Calculated properties

Within DFT-r2SCAN, a Ca dopant on an Y site in orthorhombic YF3 (Pnma, orthorhombic) is found to have a Bader charge of the Ca atom (defect charge -1) of 1.71 e.